Computed values

DFT (PBEsol) run on CdMgCs2SbAs (I2_12_12_1) finished: electron band mass = 0.17 m_e